| Formula | Symmetry | System | Theory | Remark | Result |
|---|---|---|---|---|---|
| InGa₅TeSe₅ | Cm, #8 | ultrathin sheet, 1 layer | HSE06+D3 | doubtful | ionization energy 6.13 eV |
| Ti₂MnRh₂CuGa₂ | P4̄m2, #115 | neutral Mn-on-Rh antisite defect (Mn_Rh) (8-fold site), 32-atom cell, from the pure elements | r2SCAN | - | formation energy 1.65 eV |
| Au₄Sn₃ | I4̄3d, #220 | substitutional Sb on the Sn site (Sb_Sn), 1 in 12 | PBEsol | - | substitution energy 0.38 eV |
| V₄Au₂CN | P3̄m1, #164 | substitutional Si on the C site (Si_C), 1 in 4 | HSE03 | - | density of states within about 0.4 eV of the Fermi level 0.580 states/eV per atom |
| SrSbO₂Cl | P2₁/m, #11 | - | SCAN+rVV10 | - | theoretical band gap 3.76 eV |
| SnSiGe2 | C222 | neutral Sn-on-Ge antisite (site 1 of 2), 24-atom cell | RS-DDH | - | theoretical widest gap near the Fermi level 0.562 eV; theoretical gap between filled and empty levels 0.562 eV |
| Ga₂AlTe₄ | I4̄2m, #121 | - | PET-OMAD-S (machine-learned potential) | - | elastic constant C44 15.76 GPa; highest zone-centre vibration of the computed cell 300.6 cm⁻¹; Poisson's ratio (Hill average) 0.312; longitudinal speed of sound in a polycrystal 2.659 km/s; transverse speed of sound in a polycrystal 1.390 km/s; elastic Debye temperature 147.2 K |
| NbSi₂ | P3₁12, #151 | substitutional Ti on the Nb site (Ti_Nb), 1 in 9 | PBEsol | - | density of states within about 0.4 eV of the Fermi level 0.322 states/eV per atom |